α-P₃N₅ in C2/c, No. 15 was studied in DFT (r2SCAN), where its mass per unit volume equals 2.74 g cm⁻³, its energy above the lowest-energy combination of other phases equals -158 meV atom⁻¹ and its E_coh equals 4.68 eV per atom. Experiment gives P3N5 (γ, Imm2) a density of 3.65 g/cm³.

Within DFT (PBE), HfSeI₂ in C2/m, No. 12 is found to have a vertical energy spacing from the valence band edge to the next band below of 0.24 eV, a smallest separation ΔE_min to the next band for near-edge hole states of 0.08 eV and a limited density-of-states mass mde for electrons of 0.85 m_e.

Within DFT (PBE), Mo₃CsS₃ in P6₃/m, No. 176 (wavelength: 633, thickness: 10) is found to have a minimum principal-axis plasma energy ħω_p,min of 0.00 eV, a photon-energy span of the optically clear window above the lowest-lying plasmon mode of 1.14 eV, a reflectivity at 633 nm of 34 %, a plasmonic figure of merit −ε′/ε″ at 633 nm of 0.00, a perceptual lightness L* of 69 and a color coordinate a* of -5.

Ti₂B₂O in P6̄m2, No. 187 (compare: mixture) was studied in DFT (PBEsol), where its PBEsol equilibrium volume equals 8.91 Å^3/atom and its PBEsol formation energy equals -1.690 eV per atom.

Within AMSET (r2SCAN's bands fitted to HSE06's, with spin-orbit coupling), rock salt BaTe (temperature: 300, bands: hse06, carriers: electrons, doping: 19) is found to have an n-type carrier mobility at room temperature computed with AMSET of 29 cm²/(V s), an AMSET-calculated n-type mobility at room temperature along the axis with the second-highest mobility of 29 cm²/(V s), a fraction of electron scattering due to polar phonons in the pure crystal at room temperature of 98 %, an inverse electron lifetime due to polar phonons in the impurity-free crystal at room temperature of 162.0 per ps, an electron mobility at n = 10¹⁹ cm⁻³ and 300 K (AMSET) of 78 cm²/(V s) and an n-type electrical conductivity from AMSET at a carrier density of 10¹⁹ cm⁻³ and T = 300 K of 126 S/cm.

TaZrB₄ in P6/mmm, No. 191 was studied in DFT (r2SCAN), where its rms Fermi velocity equals 9.77 10⁵ m/s.

Au₂ZnO₄ in P2₁/c, No. 14 was studied in DFT (r2SCAN), where its mass per unit volume equals 10.09 g cm⁻³, its energy above the lowest-energy combination of other phases equals 12 meV atom⁻¹ and its E_coh equals 3.37 eV per atom.

Within r2SCAN, of the electrons alone, at long wavelengths, PtCs₂F₆ in P3̄m1, No. 164 is found to have a refr. index of 1.567 and a birefringence of 0.035. Experiment gives it a refractive index of 1.542 (single crystal, least principal value).

Within DFT (PBE), PtB in P3̄m1, No. 164 is found to have an E_form of -0.18 eV per atom.

Within DFT (r2SCAN), PbAu₄Sb₃ in Imm2, No. 44 is found to have a magnetic moment per atom of 0.00 μB/atom.

Within r2SCAN+rVV10, GaNH₆ in R3m, No. 160 is found to have an incompressibility of 11 GPa.

NaSiBO₄ in P6₃, No. 173 was studied in r2SCAN+rVV10 (remark: without LO-TO splitting), where its maximum zone-center phonon frequency (no LO-TO splitting) equals 1128 cm^-1.